Computed values

When Ta3MoAs3P (Cm) is calculated with PBEsol, the cell volume per atom is 16.3 A^3/atom.
We ran r²SCAN+D3(BJ) on In3GaTe2Se2 (Cm) and found that its cell volume per atom is 31.3 A^3/atom.
We ran SevenNet-0 (machine-learned potential) on Zn2ZrTi3O10 (Cm) and found that its cell volume per atom is 12.4 A^3/atom.
When Cu2STe (I-42d) is calculated with BEEF-vdW, the cell volume per atom is 21.9 A^3/atom.